Simulation summary

crystal	case	theory	remark	result
amorphous HfO₂ with 6.7 OH/nm²	reaction O-H* + Hf(OiPr)4 → O-Hf(OiPr)3* + iPrOH (Hf(OiPr)4 = tetraisopropoxohafnium) at a full inhibitor layer of bis(dimethylamino)dimethylsilane (bound by SiMe2(NMe2)2 + H* → SiC4H12N* + C2H7N; 1.7 per nm²), less one molecule per cell,, 1.19 nm² periodic slab model	r²SCAN+rVV10	not checked against measurements; one patch of a glass that a learned potential made	ΔETS (vs. separated reactants) -1.51 eV; inhibitor-induced shift in transition-state energy (inhibited minus uninhibited surface, each at its best site) 1.17 eV; ΔE_rxn (separated reactants → adsorbed products) -2.16 eV; overall reaction energy, separated reactants to separated products -1.37 eV
(0001)-oriented wurtzite ZnO with a hydroxyl-terminated surface carrying 5.6 bridged OH groups/nm²	reaction HfCp(NMe2)3 → Hf(C5H5)(NMe2)2* + NMe2* (HfCp(NMe2)3 = (cyclopentadienyl)tris(dimethylamido)hafnium), 1.08 nm² periodic slab model	rev-vdW-DF2//r²SCAN+rVV10	r2SCAN+rVV10 missed its lab check on barriers; a lower, reacted state exists; includes a rearrangement of the surface; the adsorbed molecule has a nearly broken bond; the polar slab has an unscreened field; the saddle may be that of another motion	activation barrier from the adsorbed state 0.71 eV
clean Mo(110)	reaction MoF6 → MoF5* + F* at a full inhibitor layer of butanethiol (bound by BuSH → C4H9S* + ½ H2; 5.9 per nm²), 1.54 nm² periodic slab model	rev-vdW-DF2//r²SCAN+rVV10	not checked against measurements; the inhibitors move aside, over an unknown barrier	ΔE_rxn (separated reactants → adsorbed products) -0.73 eV
bare Cu(111)	reaction C6H9* + H2O → BuCCH + OH* at a full inhibitor layer of 1-hexyne (bound by BuCCH → C6H9* + ½ H2; 6.1 per nm²), 1.48 nm² cell	optB88-vdW//r²SCAN+rVV10	r2SCAN+rVV10 missed its lab check on layers' densities and losses; includes a rearrangement of the surface	activation barrier from the adsorbed state 0.91 eV
bare Ru(0001)	reaction [C5H6O2]H* + TiCl4 → [C5H6O2]TiCl3* + HCl at a full inhibitor layer of acetylacetone (enol) (bound by Hacac → C5H7O2* + ½ H2; 2.5 per nm²), 1.57 nm² cell, gas at 10 Pa	transition-state theory on rev-vdW-DF2//r²SCAN+rVV10	not checked against measurements; from a constrained structure, not a true saddle; the top may be a constrained point on the way into the layer; with estimated vibrations	activation energy for reaction out of the adsorbed state from the Arrhenius equation at 250 °C 0.30 eV; log k (base 10, k in s⁻¹) for the surface reaction from the adsorbed state at 250 °C 9.2
TiN(111), with a full layer of O in the places of the next N, and H on one O in three, carrying the product of O-H* + Ru(EtCp)(NC4H4) → O-Ru(EtCp)* + pyrrole	reaction Ru(EtCp)* + H2 → RuH* + EtCpH, 0.93 nm² periodic slab model	r²SCAN+rVV10	not checked against measurements; the precursor's own reaction is doubtful	overall reaction energy, separated reactants to separated products 2.76 eV
amorphous SiO₂ with 4.1 OH/nm²	tricarbonyl(trimethylenemethane)ruthenium adsorbed on a full inhibitor layer of phenylphosphonic acid (bound by PhPO3H2 + OH* → PC6H6O3* + H2O; 3.4 per nm²), less one molecule per cell,, 1.45 nm² supercell, gas pressure 10 Pa	transition-state theory on ωB97M-V//r²SCAN+rVV10	not checked against measurements; one patch of a glass that a learned potential made; the slab has a lower form; with estimated vibrations	log10 of the equilibrium site occupancy (fraction of sites) by the intact molecule at 250 °C, neglecting reactions -6.0
bare C54 TiSi₂(001) surface	H2O adsorbed on a full inhibitor layer of butanal (bound by butanal → C4H7O* + H*; 3.8 per nm²), 1.57 nm² periodic slab model	r²SCAN+rVV10	the slab has a lower form	minimum H(molecule)–O(surface) distance 1.87 Å; Bader net charge of the adsorbate -0.03 e
a-Si₃N₄ with an areal density of 4.3 per nm² for NH₂ and 4.3 per nm² for NH	reaction [C2H3O2]* + Ru(C6H6)(chd) → [C2H3O2]Ru(C6H6)* + chd (Ru(C6H6)(chd) = (benzene)(1,3-cyclohexadiene)ruthenium) at a full inhibitor layer of acetic acid (bound by AcOH + NH2* → C2H3O2* + NH3; 4.3 per nm²), less one molecule per cell,, 1.16 nm² supercell, gas pressure 10 Pa	transition-state theory on optB88-vdW//r²SCAN+rVV10	not checked against measurements; from a constrained structure, not a true saddle; its edge-sharing tetrahedra may be unusually reactive; one patch of a glass that a learned potential made; the slab has a lower form; the true top may be higher; with estimated vibrations	log10 of the net rate per site in s⁻¹ at 150 °C, for this reaction in the absence of competing ones -21.9
clean W(110)	tetrakis(dimethylamido)hafnium adsorbed on a full inhibitor layer of diethyl disulfide (bound by Et2S2 → 2 C2H5S*; 2.7 per nm²), less one molecule per cell,, 1.48 nm² supercell, gas pressure 10 Pa	transition-state theory on rev-vdW-DF2//r²SCAN+rVV10	not checked against measurements; with estimated vibrations	log10 of the equilibrium site occupancy (fraction of sites) by the intact molecule at 250 °C, neglecting reactions -8.5
native cobalt oxide, modelled as wurtzite CoO(0001) with 5.7 bridging OH/nm²	reaction MoO2Cl2 → MoO2Cl2* (between the inhibitors) at a full inhibitor layer of 3-hexyne (bound by hexyne + H* → C6H11*; 2.8 per nm²), less one molecule per cell,, 1.40 nm² periodic slab model	r²SCAN+rVV10	not checked against measurements; a lower path may exist; a surface atom is drawn up, over an unknown barrier; the reference layer relaxed to a lower form; the top may be a constrained point on the way into the layer	ΔETS (vs. separated reactants) -0.12 eV; activation barrier from the adsorbed state 2.09 eV
amorphous Al2O3 with 7.2 OH per nm²	reaction O-H* + SiHCl3 → O-SiCl3* + H2, 1.11 nm² cell	ωB97M-V//r²SCAN+rVV10	r2SCAN+rVV10 missed its lab check on barriers; a higher saddle may lie on the way; includes a surface proton's move; one patch of a glass that a learned potential made; other bonds change too; the slab has a lower form	activation barrier from the adsorbed state 0.89 eV